Calculated properties

DFT-HSE06 predicts that oxygen vacancy in amorphous In–Sn–Zn–O (In:Sn:Zn = 1:1:1) (remark: a learned potential made the glass; probably too shallow; leaves out levels buried in the valence band; some of its traps are shallow in r2SCAN, and may ionise in a larger cell) has a scatter (standard deviation) over sites of the occupied Kohn-Sham defect level, q = 0 of 0.32 eV.
r²SCAN+rVV10 gives V_O near the amorphous-Al2O3/SnO(001) interface (within a-Al2O3, 6.1 Å beyond interface 2, first shell of 3 Al) (remark: one site in one model; not converged with the cell's size; a lower structure may be missing; the same calculation in HSE06 missed its lab check) a U_eff (q = +1) of -1.05 eV.
HSE06 on r²SCAN geometries gives an O atom (bonded to 2 In and 1 Ga at 1.81 to 2.15 Å) in a-InGaZnO (In:Ga:Zn = 2:3:1) (undefected host, quenched structure no. 8) (remark: such values missed their lab check; a learned potential made the glass) a ¹⁷O QCC (C_Q) of 5.46 MHz.
rev-vdW-DF2//r²SCAN+rVV10 gives the reaction B2H6(g) → BH3* + BH3(g) (dissociative adsorption) at the two atoms of one dimer (bare Ge and bare Ge) on otherwise H-covered Si(001)-2×1, with its top three layers of Ge (surface cell area 2.36 nm²) (remark: not checked against measurements) an adsorption energy prior to reaction, negative for binding of -0.29 eV, a reaction energy from separated reactants to separated products of 1.09 eV and a reaction energy for the lowest-energy site found, between separated reactants and separated products of 0.86 eV.
DFT-r2SCAN predicts that an extra O atom in amorphous Ru50Ti50 (mean over cells, at the highest saddle of the easiest endless path) (remark: a learned potential made the glass) has a shortest O–host distance of 1.95 Å and a CN(O) of 4.7.
ωB97M-V/C-PCM//B3LYP-D4 predicts that Si–N bond cleavage by H3PO4 together with H3O⁺ in the silicon nitride cluster model Si(NH2)F2-N(SiH3)2 in aqueous solution (microsolvated by 3 additional H2O, c(preassociated etchant) = 1 mol/L, competing associative path, not the lowest path found) (remark: this method missed its lab check; rough, as a constrained structure stands in for a saddle; ωB97M-V's Si-N barriers are far below those from measured etch rates) has a Δ‡G at 25 °C (greatest increase from the reactants or any preceding local minimum) of 48.7 kJ mol⁻¹.
r²SCAN+rVV10 predicts that a free-standing wurtzite (P6_3mc) GaN(0001) slab with 6 cation layers (2×2 lateral cell of 35 Å², positive face decorated with OH⁻ and negative face with H⁺, 2 per face per cell) (remark: not checked against measurements; unsure, as the film's gap is nearly or fully closed in r2SCAN+rVV10; sensitive to the arrangement of H) has a difference in vacuum energy level, positively poled face minus negatively poled face of -3.01 eV.
r²SCAN+rVV10 predicts that an isolated S atom on free-standing graphene containing a 21.8° tilt GB composed of five- and seven-membered rings (remark: r2SCAN+rVV10 missed the one such barrier measured; bonds of the sheet break open; a lower site may be missing; the atom probably desorbs more easily than it passes) has a permeation barrier across the sheet relative to the landing site of 5.26 eV.
DFT-r2SCAN gives Cd on Hf's site in monoclinic HfO2 [P21/c] (charge 0, atom: O with 1 O at 1.49 Å and 2 Hf at 2.11 to 2.28 Å, 3.0 Å from the defect) a ground-state Bader charge of O of -0.70 e and an O Bader charge variation ΔQ with respect to the perfect lattice of 0.59 e.
HSE06 on r²SCAN geometries gives a Zn atom (bonded to 5 O; 3.11 Å from the defect) at interstitial H (charge +1; as a hydroxyl; nearest metals In at 2.5 Å, In at 2.6 Å, Zn at 2.6 Å, In at 2.7 Å and Zn at 2.7 Å) in a-InGaZnO (In:Ga:Zn = 5:1:3) (remark: such values missed their lab check; a learned potential made the glass) a zinc-67 quadrupolar coupling C_Q of -21.1 MHz.
r²SCAN+rVV10 gives the (210) surface of antipolar orthorhombic (Pbca) ZrO2 (long axis a, with water at a chemical potential of -1.0 eV from a free molecule's energy at 0 K, lowest termination found) (remark: not checked against measurements) a H2O surface density of 8.1 H2O per nm².
ωB97X-D3(BJ) predicts that gaseous W(O)Et4⁺ (doublet, rearranged, cation of: tetraethyloxotungsten) has a zero-point energy of 7.283 eV.
DLPNO-CCSD(T)/CBS//B3LYP-D4 plus ωB97M-V/SMD solvation gives the aqueous cleavage of the Si-N bond of Si(NH2)3-NH2 (a cluster model of silicon nitride) by HF (2 further explicit waters, etchant at 1 mol/L, associative path) (remark: this method missed its lab check) a G(reactant complex) − G(separated reactants) at 25 °C of 4.5 kJ mol⁻¹, a ΔG of TS1 for Si-F bond formation at 25 °C with respect to the separate reactants of 10.3 kJ mol⁻¹, a relative free energy ΔG of the adduct IM1 at 25 °C (separated reactants taken as zero) of -45.2 kJ mol⁻¹, a G(INT2, adduct) − G(separated reactants) at 25 °C of -45.0 kJ mol⁻¹, a Gibbs free energy of TS2 (Si–N bond cleavage) relative to the separated reactants at 25 °C of -28.5 kJ mol⁻¹ and a Gibbs free energy of the product complex relative to the separated reactants at 25 °C of -94.2 kJ mol⁻¹.
DFT (LDA) predicts that a parallel bilayer of H-WTe2 on PtS2 in AbC AbA stacking (anion positions in capital letters, lowest plane first, strained to remove the lattice mismatch) (remark: not checked against measurements) has an Ev vs. top-surface vacuum level of -4.983 eV and an E_CBM w.r.t. the vacuum above the top surface of -4.266 eV.
DFT-HSE06 predicts that an O vacancy holding one H (charge 0; as H on metal; the missing O was bonded to 3 Ga; nearest metals Ga at 2.2 Å, Ga at 2.3 Å, Ga at 2.4 Å, Ga at 2.7 Å and Zn at 3.0 Å) in amorphous Ga-Zn oxide (Ga:Zn = 2:1) (remark: not checked against measurements; a learned potential made the glass) has an excess energy over the mean of the next higher and next lower charge states (positive means never the ground state) of 1.40 eV.
DD-PBE0 gives hydrogen interstitial (H_i) in amorphous Sn-Zn oxide with Sn:Zn = 1:2 (EF at the CBM, referenced to ½H2) (remark: a learned potential made the glass; not checked against measurements) a σEf at the most stable site, over samples, q = +1 of 0.12 eV and a standard deviation σ over samples of the formation energy E_f(q = -1) at each sample's most stable site, with q = -1 limited to hydride geometries of 0.21 eV.
PBEsol on HSE06 geometries gives Mg_{Si}-Mg_{Si} in quartz (SiO2) [P3_221, trigonal] (charge -1, spin 1/2, about C1 symmetry, nucleus: Mg with 4 O at 1.83 to 2.25 Å, part of the defect, 2.25 Å from the atom with the most spin) a ²⁵Mg quadrupolar coupling constant CQ of 17.6 MHz and a local spin population from Voronoi analysis of -0.003 electrons.
DFT-r2SCAN gives B/Lu co-doped zinc-blende AlN (4.17% B and 4.17% Lu, as fractions of cation sites) (zero pressure, one Al44B2Lu2N48 SQS) (remark: not checked against measurements) a cell parameter a of 4.372 Å.
DFT-r2SCAN gives an In atom (neighbours O at 2.04, 2.10 and 2.12 Å; nearest metal Ga at 3.12 Å; 1.94 Å from the defect) with the most spin in its sphere at an O vacancy holding one H (charge 0; as H on metal; the missing O was bonded to 2 In and 2 Zn; nearest metals In at 1.9 Å, Zn at 2.2 Å, In at 2.3 Å, Zn at 2.3 Å and In at 3.3 Å) in a-InGaZnO (In:Ga:Zn = 4:2:3) (remark: not checked against measurements; a learned potential made the glass; this method's Ga and In couplings were 30 to 70% too small in two measured radicals; the isotropic part lacks core polarization; this form is never the stable one in HSE06) a ¹¹⁵In isotropic hyperfine coupling constant of 3520 MHz, a principal ¹¹⁵In hyperfine coupling constant of least magnitude of 3435 MHz, a middle eigenvalue of the In-115 hyperfine matrix (ordered by magnitude) of 3436 MHz and a principal ¹¹⁵In hyperfine coupling constant of greatest magnitude of 3691 MHz.
LAK on r²SCAN geometries predicts that an O atom (bonded to 1 Ga and 3 Zn; to 2 Ga and 1 Zn without the defect; 2.58 Å from the defect) at interstitial H (charge -1; as H on metal; nearest metals Ga at 1.6 Å, Ga at 2.4 Å, Zn at 3.0 Å, Zn at 3.2 Å and Zn at 3.3 Å) in non-crystalline Ga-Zn oxide of metal composition Ga:Zn = 1:2 (remark: such values missed their lab check; a learned potential made the glass; usually not the lowest form at this charge; includes a lasting rearrangement of the glass) has a ¹⁷O QCC (C_Q) of 3.07 MHz.
CCSD(T)//ωB97X-D3(BJ) gives the gas-phase dissociative ionization e⁻ + SiMe2(OEt)2 → SiMe(OEt)2⁺ + CH3 + 2 e⁻ (remark: not checked against measurements) a 0 K thermochemical threshold energy of 9.83 eV.
DFT-PBEsol predicts that polar Pca2₁ HfO2 with cation-site fractions of 6.25% Ba and 6.25% Mo (zero stress, single Hf28Ba2Mo2O64 SQS cell, homogeneous polarization switching with polar and spacer layers interchanged) (remark: not checked against measurements) has an activation barrier for ferroelectric switching of 23.4 meV per formula unit, a ΔE(reversed − initial), same dopant site occupancy of -8.6 meV per formula unit and a half the switched polarization along c of 50.7 μC/cm2.
r²SCAN+rVV10 on rev-vdW-DF2 geometries predicts that an ordered monolayer of the amine C6H7N (R-NH2 → RNH2*, R = phenyl) on bare RuO2(110) (2.55 molecules per nm², 1 per cell) (remark: not checked against measurements; r2SCAN+rVV10's magnetism here may be an artefact; without spin, though the layer may be magnetic) has an energy change per molecule on reaction of the gas with the uncoated surface (negative if energy is released) of -2.43 eV.
optB86b-vdW predicts that a bilayer of HfSSe (Se-Hf-S from the bottom) on HfS2 midway between AbC AbC and AbC BcA stacking (sites lettered from the bottom, anions in capitals, strained to a common lattice) (remark: not checked against measurements) has a potential step (top vacuum minus bottom vacuum) of 10.7 mV.
DLPNO-CCSD(T)/CBS//B3LYP-D4 plus ωB97M-V/SMD solvation gives HF2⁻-induced Si–Si cleavage of SiF3-SiH2F in water (cluster model for Si) (3 additional explicit H₂O, etchant at 1 mol L⁻¹, alternative pathway (associative) rather than the lowest found) (remark: this method missed its lab check) a Δ‡G at 25 °C (greatest increase from the reactants or any preceding local minimum) of 73.2 kJ mol⁻¹.
ωB97M-V/C-PCM//B3LYP-D4 gives aqueous-phase rupture of the Ge–Si linkage in GeH3-SiH3, a cluster mimicking SiGe, by OH⁻ in the presence of N(CH3)4⁺ (direct mechanism with no adduct intermediate, 3 additional explicit waters, preformed etchant complex at 1 mol/L) (remark: this method missed its lab check; ωB97M-V's barriers for Ge and SiGe are far above those from measured etch rates) a Δ‡G at 25 °C (greatest increase from the reactants or any preceding local minimum) of 100.8 kJ mol⁻¹ and a log10 k (Eyring, per bond, k in s⁻¹, 25 °C, 1 M preassociated etchant) of -4.9.
HISS gives Ge on Ga's site with added H near the interface of Al2O3 on GaN(0001) (3.5 Å inside GaN from interface 1, Al2O3/GaN on the (0001) Ga face) (remark: one site in one model; the passivant doesn't stay bonded at the defect; its depth differs with its charge; not checked against measurements) a ΔE_rxn for passivation at EF = (EC + EV)/2 of GaN (molecular H2 reservoir, negative = exothermic) of -0.22 eV.
DFT-r2SCAN gives an In atom (bonded to 6 O at 2.07 to 2.63 Å) in amorphous In-Ga-Zn oxide (In:Ga:Zn = 2:1:2) (defect-free, quenched sample 6) (remark: such values missed their lab check, which had only other elements; a learned potential made the glass) a ¹¹⁵In C_Q of -106 MHz and a quadrupolar asymmetry parameter ηQ of 0.66.
r²SCAN+rVV10 predicts that H at the coincidence interface of Cu(111) with two sheets of 2H-MoS2 (1 solute per 1.04 nm², 19:12 surface unit cell match, twist angle 6.6°, MoS2 strain -0.2% and -0.2%) (remark: not checked against measurements; an idealized interface, with no sites tried inside the MoS2) has a ΔE_seg for the lowest-energy segregation site, bulk Cu interstitial reference (negative = attractive) of -0.06 eV.
DFT-r2SCAN gives zinc blende ZnO with La on 12.5% of the cation sites and compensating vacancies on 6.25% of the cation sites (stress-free, one quasi-random Zn39La6O48 cell) (remark: not checked against measurements) an energy relative to the wurtzite-type (B4) structure of 22.6 meV per formula unit.
ωB97M-V//ωB97X-D3(BJ) gives the reactant complex of the gas-phase ligand exchange PtH(CH3)(cod) + BH3 → PtH2(cod) + BH2CH3 (singlet; cod: 1,5-cyclooctadiene) (remark: not checked against measurements) a relative enthalpy at 298 K (vs. separated reactants) of -109.0 kJ mol⁻¹.
harmonic transition-state theory on r²SCAN+rVV10//rev-vdW-DF2 gives hfac(ads) + O(ads) → CF3C(O)CC(CF3)O(ads) + OH(ads) on Rh(100) (hfac: hexafluoroacetylacetonate) (remark: the same calculation in rev-vdW-DF2 missed its lab check on barriers; the barrier may be too low, as DFT didn't follow the whole path) a base-10 logarithm of the per-site forward rate constant in s⁻¹ at 200 °C and unit coverages of 0.2, a base-10 logarithm of the per-site forward rate constant in s⁻¹ at 300 °C and unit coverages of 2.3, a base-10 logarithm of the per-site forward rate constant in s⁻¹ at 400 °C and unit coverages of 3.9 and a log₁₀(k_−1/s⁻¹), reverse step, per site with θ = 1 for each reacting adsorbate, T = 300 °C of -0.8.